Calculations on atomic Cl adsorbed on Sc/Si-terminated ScSi(010) (axes c < a < b) with detailed balance with unit sticking on rev-vdW-DF2 (remark: this method missed its lab check on binding energies; the program warned about an electronic state) yield a lg(k<sub>des</sub>/s⁻¹) at T = 200 °C of -36.9, a lg(k<sub>des</sub>/s⁻¹) at T = 300 °C of -28.0 and a lg(k<sub>des</sub>/s⁻¹) at T = 400 °C of -21.7.
Calculations on Rh(EtCp)(cod) adsorbed on Rh(111) (cod: 1,5-cyclooctadiene) with detailed balance with unit sticking on rev-vdW-DF2 (remark: this method missed its lab check on binding energies) yield a lg(k<sub>des</sub>/s⁻¹) at T = 200 °C of 1.2, a lg(k<sub>des</sub>/s⁻¹) at T = 300 °C of 4.0 and a lg(k<sub>des</sub>/s⁻¹) at T = 400 °C of 6.0.
With detailed balance with unit sticking on rev-vdW-DF2, we obtain for chd adsorbed on Si/Ti-terminated C54-TiSi2(131) (axes a < b < c) (chd: 1,3-cyclohexadiene) (remark: this method missed its lab check on binding energies) a lg(k<sub>des</sub>/s⁻¹) at T = 200 °C of -1.1, a lg(k<sub>des</sub>/s⁻¹) at T = 300 °C of 2.2 and a lg(k<sub>des</sub>/s⁻¹) at T = 400 °C of 4.4.
With detailed balance with unit sticking on r²SCAN+rVV10//rev-vdW-DF2, we obtain for CH<sub>3</sub>CHO* on Mo(110) (remark: the same calculation in rev-vdW-DF2 missed its lab check on binding energies) a lg(k<sub>des</sub>/s⁻¹) at T = 200 °C of -7.5, a lg(k<sub>des</sub>/s⁻¹) at T = 300 °C of -3.1 and a lg(k<sub>des</sub>/s⁻¹) at T = 400 °C of 0.0.